DFT results

Be-doped polar orthorhombic HfO$_2$ (Pca2₁) with Be on 6.25% of cation sites and charge-compensating vacancies on 3.12% of O sites (mechanically free, single Hf$_{30}$Be$_2$O$_{62}$ SQS, monodomain, long axis as 1, polarization as 3, sign of P taken from the fluorite reference) was studied in DFT (LDA) (remark: not checked against measurements), where its piezoelectric coefficient e$_{33}$ equals -1.19 C m⁻², its piezoelectric coefficient e$_{31}$ equals -0.97 C m⁻², its piezoelectric coefficient e$_{32}$ equals -1.11 C m⁻², its piezoelectric coefficient e$_{15}$ equals 0.05 C m⁻² and its piezoelectric coefficient e$_{24}$ equals 0.81 C m⁻².

An ordered monolayer of the amine C6H7N (R-NH2 → RNH2*, R = phenyl) on bare monoclinic HfO2(-111) was studied in rev-vdW-DF2 (remark: not checked against measurements; a small difference, which magnifies errors; at one density or more, protons moved, so the layer isn't quite the equation's product), where its energy change per molecule added on taking the packing density from 2.29 to 4.58 per nm² (negative if energy is released) equals -0.8 eV.